DFT results

Task: estimate the GW (G0W0@r2SCAN) result for TlAuCl4 in C2/c (start: r²SCAN).
Answer: calculated band gap 3.0 eV

Q: What does r2SCAN give for trigonal Mg₂SrSb₂ in P3̄m1?
A: The calculated band gap is 1.4 eV.

Q: What does PBE0 give for triclinic CaH₄P₂O₈ in P1̄?
A: The calculated band gap is 8.4 eV.

Q: What does r2SCAN give for cubic LiNa₂P in F4̄3m?
A: The calculated band gap is 1.9 eV.